Calculated properties

The reaction SiH4(g) + H* → SiH3* + H2(g) (exchange with a surface group; the molecule's Si atom gives one of its own H atoms to the leaving group, and takes the surface's) at a surface Si atom on Si(001)-(2×1)-H surface with the in-plane lattice strained +1.5% from its unstrained value (2.44 nm² surface cell) was studied in rev-vdW-DF2//r2SCAN+rVV10 (remark: not checked against measurements), where its E$_{ads}$ before reaction (negative = bound) equals -0.21 eV, its overall reaction energy, from separated reactants to separated products equals -0.21 eV, its reaction energy ΔE, separated reactants → adsorbed products (before desorption) equals -0.24 eV and its product desorption energy equals 0.03 eV.
Within transition-state theory on HSE06-D3(BJ)//r2SCAN+rVV10, the etch step (*O)2SiF2 + COF2(g) → (*O)SiF3 + *OCOF (COF2 breaking the Si-O back bond) on amorphous SiO$_2$ with an areal fluorine density of 4.1 atoms/nm² (cleavage of the 1.61 Å bond of the Si initially coordinated by F at 1.56 and 1.58 Å and O at 1.60 and 1.61 Å, cell area 1.45 nm²) (remark: r2SCAN+rVV10 missed its lab check on barriers; one patch of a glass that a learned potential made; one site of one small amorphous model; the surface is metastable, as it has a lower form) is found to have a log₁₀ of the barrier-crossing rate (s⁻¹ per free site) from the gas phase at 25 °C and 1 Torr of -28.3, a log₁₀ of the barrier-crossing rate (s⁻¹ per free site) from the gas phase at 250 °C and 1 Torr of -15.9, a log₁₀ of the barrier-crossing rate (s⁻¹ per free site) from the gas phase at 600 °C and 1 Torr of -9.0, a log10 of the forward rate constant (s⁻¹) at 25 °C, starting from the adsorbed reactant of -22.3, a log10 of the forward rate constant (s⁻¹) at 250 °C, starting from the adsorbed reactant of -8.1 and a log10 of the forward rate constant (s⁻¹) at 600 °C, starting from the adsorbed reactant of -0.6.
Within r2SCAN+rVV10 on rescaled rev-vdW-DF2 geometries, a single carbon solute atom on a substitutional site 0.7 Å below the (111) surface of molybdenum (relaxed C position: off-site) (remark: the same calculation in rev-vdW-DF2 missed its lab check on pure metals; a host atom moved far off its site; metastable, as a structure with a displaced host atom lies lower) is found to have a reaction energy for C substitution on the Mo site, consuming CH$_4$(g) and producing 2 H$_2$(g) and Mo(s) of 2.40 eV and an E$_{seg}$ (vs. equivalent site 5.2 Å deep, negative when this site is preferred) of -1.90 eV.
the reaction CHCHCHCHC* → CHCHCH* + CHC* on Si-terminated PtSi(011) (axes b < a < c) was studied in optB88-vdW//rev-vdW-DF2 (remark: not checked against measurements; the surface itself rearranges), where its reaction energy for separately adsorbed reactants and products equals 0.43 eV.